First-principles data

We ran DFT (r2SCAN) on CsO3 [P21/c] (remark: the magnetic order is undecided) and found that its net magnetization is 0.0 μB per atom.
We ran r²SCAN, with independent particles on anti-rutile Ti<sub>2</sub>N and found that its thin-film extinction coefficient (k) at λ = 365 nm is 2.34 and its thin-film refractive index (n) at λ = 365 nm is 2.26.
When AlGeTe3 [P-31m] is calculated with r²SCAN with independent particles and HSE06's gap, at long wavelengths, the Δn(ω→0) in the IPA is 0.570 and the static refractive index in the independent-particle approximation is 3.40.
When monoclinic Ga<sub>3</sub>BN<sub>4</sub> [Cm, #8] (start: r²SCAN, carriers: holes) is calculated with G0W0 from r²SCAN, with spin-orbit coupling where it matters, averaged at 300 K, over all directions, the G₀W₀ mean hole effective mass m<sub>h</sub>* is 0.79 m₀.
When melilite-type Nd<sub>2</sub>Be<sub>2</sub>SiO<sub>7</sub> is calculated with r²SCAN+rVV10, the volumetric mass density is 5.50 g/cm^3 and the decomposition energy ΔE<sub>d</sub> (compound minus competing phases) is -20 meV atom⁻¹.
We ran DFT-PBEsol on the (001) surface of Hf4ZrN5 [I4/m] and found that its surface energy γ is 1.7 J/m2.
We ran phonons alone in r²SCAN, at 300 K on Ca3LaIn4 [R-3m] and found that its electron λ<sub>mfp</sub> (300 K, r2SCAN, any SOC correction applied) is 4.8 nm and its intrinsic (phonon-limited) resistivity ρ at 300 K is 37.48 uOhm cm.
We ran linear response in r²SCAN on hexagonal BaErCd<sub>4</sub> [P6/mmm, #191] and found that its electron-phonon mass enhancement parameter λ at the r2SCAN level is 0.55.
We ran r²SCAN with the coupling to phonons on orthorhombic Mo<sub>3</sub>NiB<sub>3</sub> [Cmcm, #63] and found that its r2SCAN Sommerfeld coefficient is 7.92 mJ/(mol K²).
When tetragonal MgBeTe<sub>2</sub> [I-42d, #122] (temperature: 300, mass of: Mg, mass: 9.0) is calculated with Boltzmann equation in r²SCAN, with Mg's mass set to 9, the Tr(κ<sub>ph</sub>)/3 at T = 300 K from the phonon Boltzmann equation at the r2SCAN level, with one atomic species assigned a different mass is 16.43 W/m-K, the maximum directional κ<sub>L</sub> at 300 K from the r2SCAN phonon Boltzmann transport equation with one element's mass modified is 16.77 W/m-K, the minimum over directions of the lattice thermal conductivity κ<sub>l</sub> at 300 K from r2SCAN Boltzmann transport with mass substitution on one element is 15.74 W/m-K, the r2SCAN-BTE phonon thermal conductivity anisotropy factor (highest/lowest direction) at 300 K after changing the atomic mass of one element is 1.07, the orientationally averaged lattice thermal conductivity κ<sub>l</sub> at 300 K with monoisotopic elements and mass substitution on one species (Peierls–Boltzmann equation, r2SCAN) is 18.03 W/m-K and the mean relative phonon linewidth at 300 K (BTE, r2SCAN, one element's mass changed) is 0.68 %.
We ran DFT (r2SCAN) on orthorhombic Dy<sub>2</sub>AlGe [Amm2, #38] and found that its rigidity modulus is 55 GPa and its Young's modulus is 135 GPa.
When orthorhombic MnNi<sub>5</sub> [Cmmm, #65] is calculated with Meep, on r²SCAN, the dense-line contrast of the mask is 93.1 % and the mask ΔBF between two pitches is 13.6 nm.